Computed values

1. fcc Al (110) on top of orthorhombic LaOS (111): r2SCAN+rVV10 with HSE06 band edges (remark: this method failed a lab check: a barrier's change between two metals on one substrate) Φ_Bn 1.17 eV, Φ_Bp 1.34 eV
2. PdIn on InAlP2(110): r2SCAN with HSE06 band edges (remark: this method failed a lab check: a barrier's change between two contacts on one III–V crystal; this method failed a lab check: a barrier's change between two nitrides or other such compounds on Si or Ge) Φ_Bn 1.24 eV, Φ_Bp 0.995 eV
3. monolayer SnS₂/Au (110) interface: r2SCAN+rVV10 with HSE06 band edges (remark: this method failed a lab check: a barrier's change between two contacts, against spectra) Φ_Bn 0.183 eV, Φ_Bp 2.28 eV
4. cubic Ir (111) on top of orthorhombic InS (010), lattice match 2: r2SCAN+rVV10 with HSE06 band edges (remark: this method failed a lab check: a barrier's change between two metals on one substrate) Φ_Bn 0.831 eV, Φ_Bp 1.06 eV